Relaxed structures from a DFT study of SiH3CH3 adsorbed on Si-terminated IrSi(011) (axes b < a < c) precovered with 2.5 CH2CHCH2 per nm²

They can include metastable forms and reference structures, such as a clean host or a free molecule. Learned potentials proposed many of the starting structures, and made any amorphous part.

A slab (C13H26Ir48Si49), relaxed in rev-vdW-DF2 with the first 48 atoms held:
136
Lattice="13.176 0 0 -5.5698 11.9409 0 0 0 27.5" pbc="T T F"
Si 6.923 2.416 6
Si -0.296 2.818 6
Si 2.237 5.401 6
Si 8.194 5.803 6
Si -2.449 8.386 6
Si 3.507 8.788 6
Si 6.04 11.371 6
Si -1.179 11.774 6
Ir 0.398 0.6 6.788
Ir 4.62 2.107 6.788
Ir 8.888 3.585 6.788
Ir -0.066 5.092 6.788
Ir 4.201 6.571 6.788
Ir 8.423 8.078 6.788
Ir -0.485 9.556 6.788
Ir 3.737 11.063 6.788
Ir 6.696 0.194 7.05
Ir 10.963 1.672 7.05
Ir 2.009 3.179 7.05
Ir 6.277 4.657 7.05
Ir -2.677 6.164 7.05
Ir 1.59 7.643 7.05
Ir 5.812 9.15 7.05
Ir -3.096 10.628 7.05
Si 2.703 0.961 7.837
Si 8.66 1.364 7.837
Si 11.193 3.947 7.837
Si 3.973 4.349 7.837
Si 6.506 6.932 7.837
Si -0.713 7.334 7.837
Si 1.82 9.917 7.837
Si 7.777 10.319 7.837
Si 12.434 0.724 8.916
Si 5.215 1.126 8.916
Si 7.747 3.709 8.916
Si 0.528 4.111 8.916
Si 3.061 6.694 8.916
Si 9.018 7.096 8.916
Si -1.625 9.68 8.916
Si 4.331 10.082 8.916
Ir 10.131 0.415 9.704
Ir 1.222 1.894 9.704
Ir 5.444 3.401 9.704
Ir 9.712 4.879 9.704
Ir 0.758 6.386 9.704
Ir 5.025 7.864 9.704
Ir -3.929 9.371 9.704
Ir 0.339 10.849 9.704
Ir 7.513 1.495 9.922
Ir -1.371 2.956 9.885
Ir 2.827 4.48 9.922
Ir 7.118 5.94 9.887
Ir -1.86 7.464 9.923
Ir 2.432 8.925 9.884
Ir 6.63 10.449 9.92
Ir -2.254 11.911 9.885
Si 3.495 2.265 10.7
Si 9.533 2.631 10.681
Si -1.194 5.252 10.699
Si 4.849 5.614 10.684
Si 7.298 8.235 10.699
Si 0.161 8.601 10.68
Si 2.609 11.222 10.697
Si -4.525 11.586 10.678
Si 0.099 2.01 11.903
Si 6.041 2.418 11.888
Si 8.588 4.997 11.909
Si 1.357 5.401 11.884
Si 3.902 7.98 11.903
Si -3.332 8.384 11.887
Si -0.784 10.967 11.905
Si 5.157 11.371 11.882
Ir 10.933 1.744 12.499
Ir 6.246 4.73 12.515
Ir 1.56 7.715 12.501
Ir -3.127 10.699 12.498
Ir 6.768 0.208 12.565
Ir 8.317 2.745 12.647
Ir 2.078 3.191 12.563
Ir 3.631 5.731 12.646
Ir -2.605 6.176 12.571
Ir -1.057 8.715 12.643
Ir 5.883 9.165 12.56
Ir 7.432 11.7 12.64
Ir 4.111 1.23 12.672
Ir -0.575 4.215 12.668
Ir 7.912 7.2 12.674
Ir 3.226 10.182 12.665
Si 9.066 0.527 13.543
Si -0.308 6.501 13.549
Si 8.179 9.488 13.548
Si 1.819 0.888 13.554
Si 4.37 3.514 13.554
Si 10.312 3.873 13.557
Si 5.62 6.869 13.561
Si 0.936 9.847 13.556
C 6.824 0.168 14.809
C 2.111 3.151 14.805
C -2.55 6.133 14.816
C 5.925 9.145 14.801
H 6.122 0.969 15.075
H 1.387 3.936 15.063
H 9.907 6.92 15.08
H 5.224 9.95 15.056
C 1.634 1.76 15.232
C 10.147 4.741 15.239
C 5.414 7.767 15.227
C 0.747 10.727 15.232
C 8.256 0.502 15.261
C 3.53 3.523 15.266
C -1.125 6.497 15.268
C 7.355 9.479 15.264
H 0.565 1.765 15.501
H 9.082 4.751 15.517
H 4.335 7.793 15.458
H -0.328 10.752 15.478
H 8.317 1.496 15.731
H 3.561 4.539 15.694
H -1.083 7.503 15.715
H 7.411 10.476 15.73
H 6.717 4.414 15.844
H 3.947 2.813 15.998
H -0.703 5.772 15.982
H 7.763 8.735 15.967
H 3.101 11.7 15.961
H 2.21 1.328 16.067
H 10.725 4.301 16.069
H 5.953 7.338 16.085
H 1.298 10.289 16.079
C 6.579 4.63 16.916
H 5.56 5.019 17.051
H 7.285 5.426 17.199
H 5.986 1.976 17.514
H 8.274 2.661 17.91
Si 6.85 3.106 17.976
H 6.518 3.392 19.404

A slab (C13H26Ir48Si49), relaxed in rev-vdW-DF2 with the first 48 atoms held:
136
Lattice="13.176 0 0 -5.5698 11.9409 0 0 0 27.5" pbc="T T F"
Si 6.923 2.416 6
Si -0.296 2.818 6
Si 2.237 5.401 6
Si 8.194 5.803 6
Si -2.449 8.386 6
Si 3.507 8.788 6
Si 6.04 11.371 6
Si -1.179 11.774 6
Ir 0.398 0.6 6.788
Ir 4.62 2.107 6.788
Ir 8.888 3.585 6.788
Ir -0.066 5.092 6.788
Ir 4.201 6.571 6.788
Ir 8.423 8.078 6.788
Ir -0.485 9.556 6.788
Ir 3.737 11.063 6.788
Ir 6.696 0.194 7.05
Ir 10.963 1.672 7.05
Ir 2.009 3.179 7.05
Ir 6.277 4.657 7.05
Ir -2.677 6.164 7.05
Ir 1.59 7.643 7.05
Ir 5.812 9.15 7.05
Ir -3.096 10.628 7.05
Si 2.703 0.961 7.837
Si 8.66 1.364 7.837
Si 11.193 3.947 7.837
Si 3.973 4.349 7.837
Si 6.506 6.932 7.837
Si -0.713 7.334 7.837
Si 1.82 9.917 7.837
Si 7.777 10.319 7.837
Si 12.434 0.724 8.916
Si 5.215 1.126 8.916
Si 7.747 3.709 8.916
Si 0.528 4.111 8.916
Si 3.061 6.694 8.916
Si 9.018 7.096 8.916
Si -1.625 9.68 8.916
Si 4.331 10.082 8.916
Ir 10.131 0.415 9.704
Ir 1.222 1.894 9.704
Ir 5.444 3.401 9.704
Ir 9.712 4.879 9.704
Ir 0.758 6.386 9.704
Ir 5.025 7.864 9.704
Ir -3.929 9.371 9.704
Ir 0.339 10.849 9.704
Ir 7.513 1.495 9.921
Ir -1.371 2.956 9.885
Ir 2.826 4.478 9.922
Ir 7.119 5.941 9.885
Ir -1.86 7.464 9.922
Ir 2.432 8.926 9.884
Ir 6.63 10.45 9.922
Ir -2.255 11.911 9.886
Si 3.494 2.265 10.701
Si 9.534 2.631 10.68
Si -1.194 5.251 10.7
Si 4.848 5.615 10.678
Si 7.298 8.235 10.699
Si 0.16 8.601 10.679
Si 2.61 11.222 10.696
Si -4.524 11.585 10.683
Si 0.099 2.011 11.905
Si 6.041 2.415 11.886
Si 8.589 4.997 11.905
Si 1.353 5.398 11.885
Si 3.9 7.978 11.902
Si -3.333 8.388 11.887
Si -0.785 10.967 11.907
Si 5.16 11.373 11.884
Ir 10.934 1.746 12.502
Ir 6.246 4.728 12.499
Ir 1.559 7.712 12.497
Ir -3.127 10.699 12.511
Ir 6.769 0.207 12.564
Ir 8.317 2.745 12.643
Ir 2.08 3.192 12.567
Ir 3.628 5.727 12.64
Ir -2.607 6.179 12.568
Ir -1.057 8.715 12.643
Ir 5.879 9.16 12.559
Ir 7.434 11.701 12.645
Ir 4.111 1.229 12.673
Ir -0.577 4.215 12.672
Ir 7.912 7.2 12.672
Ir 3.229 10.185 12.664
Si 9.065 0.53 13.547
Si 0.943 9.843 13.547
Si 1.819 0.893 13.561
Si 4.377 3.516 13.552
Si 10.308 3.878 13.558
Si -0.311 6.501 13.551
Si 5.62 6.858 13.553
Si 8.172 9.485 13.554
C 6.823 0.167 14.807
C 2.127 3.159 14.81
C -2.56 6.144 14.811
C 5.906 9.123 14.799
H 6.11 0.958 15.076
H 1.418 3.957 15.068
H 9.905 6.939 15.072
H 5.184 9.91 15.056
C 1.629 1.775 15.236
C 10.121 4.757 15.234
C 5.425 7.733 15.228
C 0.762 10.719 15.221
C 8.249 0.516 15.265
C 3.554 3.507 15.268
C -1.133 6.495 15.269
C 7.324 9.491 15.262
H 0.555 1.794 15.487
H 9.048 4.774 15.489
H 4.353 7.74 15.486
H -0.313 10.74 15.458
H 8.297 1.517 15.725
H 3.604 4.508 15.727
H -1.085 7.498 15.725
H 7.356 10.503 15.697
H 3.97 2.771 15.975
H -0.716 5.762 15.979
H 7.739 8.778 15.992
H -2.42 10.081 15.954
H 3.096 11.721 15.972
H 2.188 1.345 16.081
H 10.681 4.32 16.077
H 5.992 7.304 16.069
H 1.306 10.282 16.073
H -3.752 10.803 16.876
C -2.808 10.247 16.971
H 4.383 0.534 17.386
H -3.038 9.268 17.417
Si -1.605 11.202 18.052
H -0.377 10.403 18.34
H -2.251 11.553 19.353

A slab (C13H26Ir48Si49), relaxed in rev-vdW-DF2 with the first 48 atoms held:
136
Lattice="13.176 0 0 -5.5698 11.9409 0 0 0 27.5" pbc="T T F"
Si 6.923 2.416 6
Si -0.296 2.818 6
Si 2.237 5.401 6
Si 8.194 5.803 6
Si -2.449 8.386 6
Si 3.507 8.788 6
Si 6.04 11.371 6
Si -1.179 11.774 6
Ir 0.398 0.6 6.788
Ir 4.62 2.107 6.788
Ir 8.888 3.585 6.788
Ir -0.066 5.092 6.788
Ir 4.201 6.571 6.788
Ir 8.423 8.078 6.788
Ir -0.485 9.556 6.788
Ir 3.737 11.063 6.788
Ir 6.696 0.194 7.05
Ir 10.963 1.672 7.05
Ir 2.009 3.179 7.05
Ir 6.277 4.657 7.05
Ir -2.677 6.164 7.05
Ir 1.59 7.643 7.05
Ir 5.812 9.15 7.05
Ir -3.096 10.628 7.05
Si 2.703 0.961 7.837
Si 8.66 1.364 7.837
Si 11.193 3.947 7.837
Si 3.973 4.349 7.837
Si 6.506 6.932 7.837
Si -0.713 7.334 7.837
Si 1.82 9.917 7.837
Si 7.777 10.319 7.837
Si 12.434 0.724 8.916
Si 5.215 1.126 8.916
Si 7.747 3.709 8.916
Si 0.528 4.111 8.916
Si 3.061 6.694 8.916
Si 9.018 7.096 8.916
Si -1.625 9.68 8.916
Si 4.331 10.082 8.916
Ir 10.131 0.415 9.704
Ir 1.222 1.894 9.704
Ir 5.444 3.401 9.704
Ir 9.712 4.879 9.704
Ir 0.758 6.386 9.704
Ir 5.025 7.864 9.704
Ir -3.929 9.371 9.704
Ir 0.339 10.849 9.704
Ir 7.514 1.494 9.922
Ir -1.371 2.956 9.886
Ir 2.827 4.48 9.921
Ir 7.119 5.941 9.884
Ir -1.86 7.464 9.922
Ir 2.432 8.926 9.884
Ir 6.63 10.45 9.922
Ir -2.255 11.911 9.885
Si 3.493 2.266 10.697
Si 9.535 2.63 10.681
Si -1.194 5.251 10.7
Si 4.848 5.616 10.68
Si 7.296 8.236 10.7
Si 0.161 8.6 10.68
Si 2.611 11.221 10.698
Si -4.526 11.586 10.682
Si 0.1 2.011 11.906
Si 6.041 2.416 11.884
Si 8.591 4.996 11.905
Si 1.355 5.402 11.885
Si 3.903 7.982 11.905
Si -3.332 8.386 11.886
Si -0.786 10.965 11.904
Si 5.158 11.371 11.887
Ir 10.933 1.744 12.507
Ir 6.248 4.731 12.501
Ir 1.56 7.715 12.502
Ir -3.127 10.7 12.504
Ir 6.764 0.206 12.561
Ir 8.316 2.745 12.644
Ir 2.083 3.195 12.564
Ir 3.63 5.731 12.643
Ir -2.605 6.177 12.57
Ir -1.058 8.713 12.643
Ir 5.885 9.164 12.567
Ir 7.433 11.701 12.646
Ir 4.11 1.229 12.668
Ir -0.575 4.214 12.67
Ir 7.913 7.198 12.67
Ir 3.226 10.184 12.67
Si 9.057 0.531 13.546
Si 4.379 3.516 13.546
Si 8.18 9.485 13.549
Si 1.821 0.894 13.556
Si 10.309 3.876 13.557
Si -0.309 6.501 13.551
Si 5.621 6.862 13.557
Si 0.934 9.847 13.556
C 6.804 0.172 14.801
C 2.137 3.165 14.806
C -2.555 6.135 14.815
C 5.934 9.124 14.81
H 6.101 0.975 15.063
H 1.435 3.969 15.066
H 9.909 6.929 15.077
H 5.23 9.924 15.073
C 1.625 1.786 15.225
C 10.127 4.748 15.237
C 5.429 7.742 15.233
C 0.73 10.731 15.227
C 8.233 0.506 15.262
C 3.566 3.501 15.265
C -1.128 6.487 15.269
C 7.364 9.463 15.268
H 0.548 1.819 15.453
H 9.056 4.764 15.498
H 4.355 7.767 15.48
H -0.347 10.752 15.464
H 8.289 1.494 15.748
H 3.623 4.497 15.733
H -1.08 7.487 15.729
H 7.418 10.46 15.735
H 3.068 11.688 15.949
H 3.979 2.756 15.964
H -0.708 5.752 15.975
H 7.779 8.72 15.968
H 11.077 1 16.087
H 2.161 1.35 16.085
H 10.692 4.309 16.076
H 5.98 7.305 16.082
H 1.276 10.299 16.081
H 12.549 0.529 16.965
C 11.527 0.915 17.089
H 11.601 1.926 17.517
H 4.743 10.396 17.566
Si 4.973 11.723 18.218
H 9.212 0.372 18.55
H 5.714 11.492 19.494

A slab (C13H26Ir48Si49), relaxed in rev-vdW-DF2 with the first 48 atoms held:
136
Lattice="13.176 0 0 -5.5698 11.9409 0 0 0 27.5" pbc="T T F"
Si 6.923 2.416 6
Si -0.296 2.818 6
Si 2.237 5.401 6
Si 8.194 5.803 6
Si -2.449 8.386 6
Si 3.507 8.788 6
Si 6.04 11.371 6
Si -1.179 11.774 6
Ir 0.398 0.6 6.788
Ir 4.62 2.107 6.788
Ir 8.888 3.585 6.788
Ir -0.066 5.092 6.788
Ir 4.201 6.571 6.788
Ir 8.423 8.078 6.788
Ir -0.485 9.556 6.788
Ir 3.737 11.063 6.788
Ir 6.696 0.194 7.05
Ir 10.963 1.672 7.05
Ir 2.009 3.179 7.05
Ir 6.277 4.657 7.05
Ir -2.677 6.164 7.05
Ir 1.59 7.643 7.05
Ir 5.812 9.15 7.05
Ir -3.096 10.628 7.05
Si 2.703 0.961 7.837
Si 8.66 1.364 7.837
Si 11.193 3.947 7.837
Si 3.973 4.349 7.837
Si 6.506 6.932 7.837
Si -0.713 7.334 7.837
Si 1.82 9.917 7.837
Si 7.777 10.319 7.837
Si 12.434 0.724 8.916
Si 5.215 1.126 8.916
Si 7.747 3.709 8.916
Si 0.528 4.111 8.916
Si 3.061 6.694 8.916
Si 9.018 7.096 8.916
Si -1.625 9.68 8.916
Si 4.331 10.082 8.916
Ir 10.131 0.415 9.704
Ir 1.222 1.894 9.704
Ir 5.444 3.401 9.704
Ir 9.712 4.879 9.704
Ir 0.758 6.386 9.704
Ir 5.025 7.864 9.704
Ir -3.929 9.371 9.704
Ir 0.339 10.849 9.704
Ir 7.513 1.495 9.922
Ir -1.371 2.955 9.885
Ir 2.827 4.479 9.923
Ir 7.119 5.941 9.885
Ir -1.86 7.464 9.922
Ir 2.432 8.926 9.885
Ir 6.63 10.45 9.922
Ir -2.254 11.911 9.885
Si 3.493 2.266 10.7
Si 9.534 2.631 10.68
Si -1.193 5.251 10.7
Si 4.848 5.615 10.68
Si 7.298 8.235 10.7
Si 0.161 8.6 10.681
Si 2.61 11.221 10.698
Si -4.525 11.586 10.68
Si 0.101 2.01 11.905
Si 6.042 2.417 11.885
Si 8.591 4.997 11.906
Si 1.355 5.399 11.885
Si 3.901 7.98 11.903
Si -3.331 8.386 11.886
Si -0.783 10.966 11.906
Si 5.158 11.372 11.884
Ir 10.934 1.745 12.502
Ir 6.248 4.73 12.503
Ir 1.561 7.714 12.503
Ir -3.127 10.701 12.502
Ir 6.769 0.209 12.565
Ir 8.317 2.746 12.644
Ir 2.082 3.191 12.57
Ir 3.63 5.729 12.643
Ir -2.604 6.179 12.569
Ir -1.055 8.716 12.645
Ir 5.882 9.163 12.562
Ir 7.434 11.7 12.644
Ir 4.112 1.229 12.67
Ir -0.576 4.213 12.669
Ir 7.914 7.2 12.673
Ir 3.227 10.185 12.668
Si 9.065 0.531 13.547
Si -0.307 6.498 13.547
Si 1.82 0.89 13.558
Si 4.378 3.516 13.55
Si 10.309 3.877 13.557
Si 5.621 6.862 13.556
Si 8.175 9.486 13.55
Si 0.938 9.848 13.554
C 6.819 0.176 14.806
C 2.131 3.149 14.815
C -2.551 6.139 14.813
C 5.919 9.13 14.803
H 6.113 0.976 15.068
H 1.421 3.944 15.076
H 9.921 6.939 15.078
H 5.208 9.926 15.061
C 1.638 1.762 15.237
C 10.122 4.755 15.235
C 5.423 7.744 15.229
C 0.745 10.734 15.227
C 8.247 0.517 15.266
C 3.559 3.501 15.269
C -1.12 6.478 15.267
C 7.344 9.479 15.264
H 0.566 1.778 15.496
H 9.048 4.779 15.485
H 4.349 7.76 15.475
H -0.332 10.757 15.462
H 8.301 1.515 15.73
H 3.607 4.501 15.73
H -1.064 7.479 15.725
H 7.392 10.479 15.725
H -2.493 9.615 15.852
H 3.979 2.764 15.974
H -0.704 5.739 15.971
H 7.752 8.74 15.972
H 3.092 11.716 15.968
H 2.2 1.323 16.078
H 10.676 4.316 16.08
H 5.979 7.313 16.077
H 1.29 10.297 16.08
Si -2.736 9.509 17.326
H -3.489 8.243 17.583
H -3.599 10.659 17.738
H -0.469 8.692 17.966
H -0.577 10.459 18.136
C -1.123 9.517 18.287
H -1.312 9.4 19.364
